First-principles data

Crystal	Symmetry	System	Functional	Enthalpy relative to the Pmm2 phase [meV/atom]
ordered NaTa₀.₅Nb₀.₅O₃	P4/mmm, no. 123	at 12 GPa	PET-OMat-S (machine-learned potential)	1.52